W3MoS2O6 (Cm) by DFT (LDA) (remark: doubtful: it includes the strain energy of another functional's geometry) → E_mix (ref. W3MoS8 and W3MoO8, both Imm2) 39.24 meV/atom